{"compound": "alpha-quartz SiO2", "system": "pair made of C incorporated on the O sublattice and P incorporated on the Si sublattice, charge +1, spin 1, about C1 symmetry, nucleus: O with 2 Si at 1.60 to 1.62 Å, 2.79 Å from the atom with the most spin", "method": "PBEsol on HSE06 geometries", "¹⁷O hyperfine coupling (A_xx + A_yy + A_zz)/3 [MHz]": -0.24, "b(¹⁷O) in A∥ = a + 2b [MHz]": -2.52, "¹⁷O NQCC [MHz]": -4.93, "site spin magnetisation (Voronoi-cell integration) [electrons]": 0.035}
{"compound": "m-HfO2", "system": "Co interstitial, charge +2, spin 1/2, about Ci symmetry, nucleus: O with 4 Hf at 2.17 to 2.23 Å, 3.1 Å from the atom with the most spin, mean of 2 alike", "method": "r2SCAN on HSE06 geometries", "remark": "in a test radical the isotropic part was over 25% off the all-electron value", "¹⁷O hyperfine coupling (A_xx + A_yy + A_zz)/3 [MHz]": -0.41, "b(¹⁷O) in A∥ = a + 2b [MHz]": -0.59}